ZnNiSc4 [F-43m, cubic], temperature: melting, phases: both by ab initio molecular dynamics (r2SCAN, at a learned potential's melting point) -> solid-phase volume Vs at the calculated Tm (AIMD) 20.61 Å³ per atom